First-principles data

r2SCAN+rVV10 predicts that Au2InSbSe4 in P1, triclinic has a calculated Eg^dir of 1.29 eV and a calculated band-gap energy (incl. SOC) of 0.85 eV.

HSE06 gives Y2ScTe4 in C2/m a calculated Eg^dir of 0.66 eV.

HSE06 predicts that C14H26MnO20S2 in P-1, triclinic has a calculated Eg^dir of 3.67 eV.

r2SCAN+rVV10 predicts that C6H16CdN2O11 in C2/c, monoclinic has a calculated Eg^dir of 4.07 eV.

HSE06 predicts that Na3Cr2NpSe6 in C2/m, monoclinic has a calculated Eg^dir of 1.41 eV.

HSE06 gives Cs3Cu5O4 in P2_1/c, monoclinic a calculated Eg^dir of 3.10 eV and a calculated band-gap energy (incl. SOC) of 3.09 eV.

HSE06 gives Rb2PuBr6 in Fm-3m, cubic a calculated Eg^dir of 2.35 eV.

HSE06 predicts that SrFe3Cr9O19 in P6_3/mmc, hexagonal has a calculated Eg^dir of 1.84 eV.

HSE06 predicts that K3TlU2Se6 in C2/m, monoclinic has a calculated Eg^dir of 1.62 eV.

HSE06 gives C10H12Cl4CoN2 in P-1, triclinic a calculated Eg^dir of 3.68 eV.

HSE06 predicts that CuInGa4Te8 in P-42m, tetragonal has a calculated Eg^dir of 1.07 eV, a calculated band-gap energy (incl. SOC) of 0.78 eV and a calculated lowest direct bandgap including spin-orbit interaction of 0.84 eV.

r2SCAN predicts that Lu5Os2O12 in C2/m, monoclinic has a calculated Eg^dir of 0.58 eV and a calculated band-gap energy (incl. SOC) of 0.44 eV.

HSE06 predicts that Mg2In3CrS8 in R-3m, rhombohedral has a calculated Eg^dir of 2.60 eV.

HSE06 predicts that Sr2InSe4 in P-1, triclinic has a calculated Eg^dir of 1.79 eV and a calculated band-gap energy (incl. SOC) of 1.78 eV.

HSE06 gives BaCu2S2 in P-3m1, trigonal a calculated Eg^dir of 1.97 eV and a calculated band-gap energy (incl. SOC) of 1.83 eV. As measured, BaCu2S2 (α, Pnma) has a band gap of 2.3 eV.

r2SCAN+rVV10 predicts that BaCuPuTe3 in Cmcm, orthorhombic has a calculated Eg^dir of 0.54 eV.